First-principles data

G0W0 from r2SCAN + r2SCAN relaxation energies predicts that the Co<sub>i</sub> defect in ordered In<sub>0.25</sub>Al<sub>0.75</sub>P [P-43m] (ordered alloy) (remark: a lower state may be missing; less sure for a partly filled d or f shell; the host's gap may be too narrow; not converged with the cell's size; not checked against measurements) has a transition level above valence band (0/-1) of 2.27 eV.
r2SCAN+rVV10//rev-vdW-DF2 predicts that atomic H on acac-precovered Ir(211) (1.6 acac/nm²) (1.82 nm² cell, acac: acetylacetonate) (remark: the same calculation in rev-vdW-DF2 missed its lab check on clean surfaces; the layer has a lower arrangement that the search missed; the search may have missed a lower arrangement of the layer; the clean surface's cell may differ in width) has a change in adsorption energy from the clean surface (positive if weaker) of 0.03 eV.
r²SCAN predicts that a Ga atom (bonded to 5 O; 3.08 Å from the defect) at an O vacancy with one H 3.0 Å away (charge -1; as H on metal; the missing O was bonded to 2 In and 1 Zn; the metals nearest to the vacant site are In at 1.4 Å, In at 2.4 Å, Zn at 2.6 Å, Ga at 3.1 Å and In at 3.7 Å) in underdense amorphous InGaZnO<sub>4</sub> of density 4.75 g/cm³ (remark: not checked against measurements; a learned potential made the glass; metals trap two of the electrons, and in HSE06 such forms are almost never as stable as charge +1; without the cell's charged background, about 0.2 eV higher per unit of positive charge; with the core hole its sign may differ) has an initial-state Ga 1s binding-energy shift (relative to its element's mean in the defect-free film) of -0.03 eV and an initial-state Ga 1s binding-energy shift (relative to the same atom without the defect) of -0.17 eV.
r2SCAN+rVV10 predicts that the band of the symmetric Zr-C stretch of CH bonded to two C and Zr (mixed with the skeletal bend at Zr bonded to five C, two N and O; one mode per cell) at the reacting site after the step O-SiMe3* + ZrCp(NMe2)3 → O-Zr(C5H5)(NMe2)2* + SiMe3(NMe2) (earlier: SiMe3(NMe2) binds at O-H and loses NMe2 as HNMe2) on hydroxylated α-cristobalite SiO<sub>2</sub>(101) (single silanols, 4.9 OH/nm²) (A<sub>cell</sub> = 1.6 nm²) (remark: such values missed their lab check in r2SCAN+rVV10; the product may have lower forms; less sure, as it couples to atoms that were held) has a harmonic wavenumber of 327 cm-1 and a harmonic wavenumber with D in place of H of 304 cm-1.
r²SCAN predicts that the Nb<sub>Mg</sub> defect in rock-salt MgO (total magnetization (μB): 1 for q = +2, 2 for q = +1) has a mass-weighted displacement ΔQ between the charge states (+2/+1) of 1.06 amu^½ Å and a largest displacement of an atom between the charge states (+2/+1) of 0.11 Å.
r2SCAN ΔSCF on r2SCAN+rVV10 geometries predicts that a surface Hf atom (bonded to 4 O, and to O and C of the adsorbate; 0.7 Å below the adsorbate-free surface's top heavy atom) beside reacted AlMe2(OiPr) (split into C4H10AlO (on Hf and O) and CH3 (on Hf)) on bare monoclinic-phase HfO<sub>2</sub> (001) substrate (surface coverage 0.95 nm⁻²) (remark: its lab check passed, but had no case like this; the surface is metastable, as it has a lower form; other products may be lower; less sure for a transition metal in a compound) has a core-level Hf 4f7/2 binding-energy shift (relative to the substrate's own line) of 0.04 eV, an initial-state part of the Hf 4f7/2 shift (relative to the substrate's own line) of -0.05 eV and a final-state (screening) part of the Hf 4f7/2 shift (relative to the substrate's own line) of 0.09 eV.
r²SCAN gives an O atom (bonded to 3 Ga at 1.86 to 1.96 Å) in amorphous GaZnO_x (Ga/Zn = 2/1) (quenched sample no. 4, free of defects) (remark: such values missed their lab check; a learned potential made the glass) a quadrupole coupling C_Q of ¹⁷O of 5.16 MHz and a field-gradient asymmetry η of 0.19.
rev-vdW-DF2 on r2SCAN+rVV10 geometries gives one O atom on free-standing graphene with a trivacancy (where it lands) (remark: bonds of the sheet break open; an electronic state is unsure; the spin state depends on the k-mesh) a net spin moment of 1.99 μB.